First-principles data

Within r2SCAN, MnFeNi2Pt4 in I4/mmm (remark: doubtful: the cell and its end members may not have kept one structure) is found to have an energy of mixing from MnFeNi6 and MnFePt6 in the Fm-3m structure of -62.47 meV/atom.